First-principles data

In_Si defect with 3 Ti and 3 Si in its coordination shell at site 1 in plane 1 of the Si/a-Ti₀.₅₀Si₀.₅₀ junction (wide sample 3)
functional: PET-MAD (a learned potential, unrelaxed)
segregation energy with respect to a bulk site: -0.458 eV

B in a void of the film (site 1, with 2 Ti as neighbours) at a contact of amorphous Ti0.50Si0.50 on Si, sample 11
functional: PET-MAD (a learned potential, unrelaxed)
segregation energy with respect to a bulk site: 0.485 eV

Ga for Si in the film (site 8, with 6 Ti and 2 Si as neighbours) at a contact of amorphous Ti0.50(Si,Ge)0.50 on Si0.5Ge0.5, sample 4
functional: PET-MAD (a learned potential, unrelaxed)
segregation energy with respect to a bulk site: 0.339 eV

Sb-doped a-Ti₀.₅₀(Si,Ge)0.50/Si₀.₅Ge₀.₅ contact (sample 2, dopant on Ge site 3 in plane 4, with 1 Ge and 3 Si neighbors)
functional: PET-MAD (a learned potential, unrelaxed)
segregation energy with respect to a bulk site: 0.0458 eV

arsenic dopant replacing silicon at site 1 of atomic plane 2 (coordinated by 4 Si) at the interface between silicon and amorphous Ti₀.₅₀Si₀.₅₀, sample 15
functional: r2SCAN (VASP, relaxed, force limit: 0.01)
segregation energy with respect to a bulk site: -0.413 eV
ΦBn shift: -0.274 eV
volume change on adding the dopant: 2.41 Å^3

Sn in a void of the film (site 1, with 2 Ti and 8 Si as neighbours) at a contact of amorphous Ti0.33Si0.67 on Si, sample 1
functional: PET-MAD (a learned potential, unrelaxed)
segregation energy with respect to a bulk site: 3.60 eV

a-Ti₀.₅₀Si₀.₅₀/Si contact with Si-site Sb in the film (wide sample #4, site #1, neighbors 2 × Ti, 4 × Si)
functional: HSE06 + spin-orbit coupling
segregation energy with respect to a bulk site: -1.32 eV
ΦBn shift: 0.0891 eV

substitutional Al at Ge site 10, coordinated by 8 Ti, on the amorphous side of the Ti₀.₅₀(Si,Ge)0.50/Si₀.₅Ge₀.₅ interface (sample 17)
functional: PET-MAD (a learned potential, unrelaxed)
segregation energy with respect to a bulk site: 0.936 eV

wide model 1 of the a-Ti₀.₅₀Si₀.₅₀/Si interface with P_Si in plane 5 (site 8, 4 Si in the first shell)
functional: r2SCAN (our DFT code, on VASP's structure)
segregation energy with respect to a bulk site: -0.22 eV
ΦBn shift: -0.343 eV

substitutional S on Ge site 8 of plane 5, with 1 Ge and 3 Si nearest neighbors, in wide sample 3 of an amorphous Ti₀.₅₀(Si,Ge)0.50 contact to Si₀.₅Ge₀.₅
functional: PET-MAD (a learned potential, unrelaxed)
segregation energy with respect to a bulk site: -0.229 eV

substitutional sulfur impurity at the amorphous-Hf₀.₅₀Si₀.₅₀-on-Si contact (sample 4, atomic plane 1, Si site 3, first shell of 1 Hf and 4 Si)
functional: HSE06 + spin-orbit coupling
segregation energy with respect to a bulk site: -1.78 eV
ΦBn shift: 0.081 eV

a-Ti₀.₅₀Si₀.₅₀/Si contact with Si-site S in the film (wide sample #8, site #2, neighbors 5 × Ti, 1 × Si)
functional: HSE06 + spin-orbit coupling
segregation energy with respect to a bulk site: -3.26 eV
ΦBn shift: 0.0144 eV